Computed values

Compound  Space group  System  Method  Remark  Result
TiVI₆  P3̄1m, trigonal  +1% uniaxial strain along [0001]  PBE+D3(BJ)  -  DOS within ~0.2 eV of EF 0.530 states/eV per atom; spin polarization P close to the Fermi level 52.68 %; largest local magnetic moment (spin contribution) 2.145 μ_B; E_strain 0.495 meV/atom; uniaxial normal stress (compression negative) 0.478 GPa
NiRu  P4/mmm, tetragonal  -  GGA-PBE  -  cell volume per atom 12 A^3/atom
Ge₃SnO₈  C2/m, monoclinic  -  GGA-PBEsol  -  heat of formation -1.8 eV/atom
Ga₂TeSe  P6₃mc, hexagonal  -3% biaxial strain in the (0001) plane  PET-MAD-S 1.6+D3(BJ) (machine-learned potential)  -  E_strain 16.70 meV/atom; average in-plane normal stress (+ tensile, − compressive) -3.436 GPa
CdSnSe2  P4mm  -  r2SCAN+rVV10  -  DOS within ~0.2 eV of EF 0.128 states/eV per atom
Ga4P3As  Cm  -  GGA-PBEsol  -  heat of formation -0.4 eV/atom
YScN₂  P4/mmm, tetragonal  -  GGA-PBEsol  -  elastic stiffness coefficient c44 140.8 GPa; Voigt-Reuss-Hill Poisson ratio ν_VRH 0.199; polycrystalline longitudinal elastic wave velocity vl 8.456 km s⁻¹; vt (polycrystal) 5.186 km s⁻¹; Debye temperature from elastic constants 727.8 K
WMoSe₄  -  nanosheet, +1% biaxial strain in its plane  GGA-PBE  without LO-TO splitting  maximum zone-center phonon frequency (no LO-TO splitting) 329 cm⁻¹
KPt₂S₃  R3̄m, rhombohedral  -  r2SCAN meta-GGA  -  heat of formation -0.8 eV/atom
Si₅C₄Ge  I4̄, tetragonal  +1% biaxial strain in the (001) plane, other dimensions held  HSE06@PBE  -  theoretical band gap 1.6 eV
Sr3GeSe  P3m1  -  GGA-PBEsol  -  CBM effective mass 0.17 m_e
In2AlAs3  P3m1  -  HSE06@PBE  -  theoretical direct gap Eg,dir 0.902 eV
K₂LiBiCl₆  P4/mmm, tetragonal  -  PET-OMat-S (machine-learned potential)  -  lowest zone-center optical phonon frequency (negative if imaginary) -93.39 cm⁻¹
LiPt  P6̄m2, hexagonal  -  GGA-PBE  -  ab-plane ρ × λ 7.289 10⁻¹⁶ Ω m²; c-axis resistivity scaling figure of merit (ρ0λ) 31.83 10⁻¹⁶ Ω m²
CrReO₆  P4mm, tetragonal  -  r2SCAN+rVV10  -  DOS within ~0.2 eV of EF 0.362 states/eV per atom
Ag₂PbO₂  C2/c, monoclinic  -4.5% biaxial strain in the (001) plane  HSE06 hybrid DFT  -  theoretical direct gap Eg,dir 2.327 eV